{"compound": "(1-10)-oriented Eu8In3 surface", "space_group": "P-1, triclinic", "system": "Eu termination above Eu3In2", "method": "r²SCAN", "outer atoms move out from slab middle (Eu) [Å]": -0.35}
{"compound": "(100)-oriented Mg2ZnIn surface", "space_group": "P4/mmm, tetragonal", "system": "half a layer of ZnIn termination above 2 Mg", "method": "r²SCAN", "outer atoms move out from slab middle (Zn) [Å]": -0.26, "outer atoms move out from slab middle (In) [Å]": 0.01}
{"compound": "Sr6Zn2N", "space_group": "P21/c", "system": "(010) surface, ending in Sr over Sr", "method": "r²SCAN", "outer atoms move out from slab middle (Sr) [Å]": -0.07}
{"compound": "(10-10)-oriented Ti2GeN surface", "space_group": "P6_3/mmc, hexagonal", "system": "Ge (out of Ti2Ge) termination above 2 Ti (out of Ti2Ge) and 2 N", "method": "r²SCAN", "outer atoms move out from slab middle (Ge) [Å]": -0.05}
{"compound": "(110)-oriented Ca2Ru3O8 surface", "space_group": "C2/m, monoclinic", "system": "O termination above O and Ca", "method": "r²SCAN", "outer atoms move out from slab middle (O) [Å]": -0.14}
{"compound": "Hf2Ga3", "space_group": "Fdd2", "system": "(010) surface, ending in half a plane of Ga over Hf", "method": "r²SCAN", "outer atoms move out from slab middle (Ga) [Å]": 0.05}
{"compound": "BaNiZrS3", "space_group": "Cmcm", "system": "(001) surface, ending in half a plane of BaNiS over S", "method": "r²SCAN", "outer atoms move out from slab middle (Ba) [Å]": -0.38, "outer atoms move out from slab middle (S) [Å]": 0.18, "outer atoms move out from slab middle (Ni) [Å]": -0.28}
{"compound": "BeSnAsP", "space_group": "I212121", "system": "(001) surface, ending in half a plane of As over BeSn", "method": "r²SCAN", "outer atoms move out from slab middle (As) [Å]": 0.02}
{"compound": "(001)-oriented HfTa5C4 surface", "space_group": "C2/m, monoclinic", "system": "half a layer of Ta termination above Ta and C", "method": "r²SCAN", "outer atoms move out from slab middle (Ta) [Å]": -0.18}
{"compound": "V3O5F3", "space_group": "Cc", "system": "(010) surface, ending in F over F and 2 O", "method": "r2SCAN+U", "outer atoms move out from slab middle (F) [Å]": -0.17}
{"compound": "PrPd2Si2", "space_group": "I4/mmm", "system": "(101) surface, ending in half a plane of Pr over Pd", "method": "r²SCAN", "outer atoms move out from slab middle (Pr) [Å]": -0.25}
{"compound": "(0001)-oriented YZnGe surface", "space_group": "P6_3/mmc, hexagonal", "system": "half a layer of Y termination above Ge", "method": "r²SCAN", "outer atoms move out from slab middle (Y) [Å]": -0.36}